DFT results

Crystal; Symmetry; Case; Theory; Remark; Magnetization M [μB/atom]
ferric antimonate; Cmmm; +2.4% [010] uniaxial strain, lateral dimensions fixed; DFT (PBEsol); -; 0.00
Co2 O8 S3; C2/c; -; DFT (r2SCAN); -; 0.00
B1 Mo3 Ni3; Fd-3m; -; DFT (PBE); -; 0.00
Fe2 O14 P4 Sr1; P-1; -; DFT (PBEsol); not the ground state; 0.48